Simulation summary

With r2SCAN, we obtain for Ru in P63/mmc (under a constant hydrostatic pressure of 4 GPa, in tension along [2-1-10], other stresses relaxed, stress and strain counted from the hydrostatic state) a min. Ru-Ru distance at max. stress (neighbors defined at zero strain) of 2.59 Å and a largest separation of initially neighboring ruthenium atoms at the highest stress reached of 3.03 Å.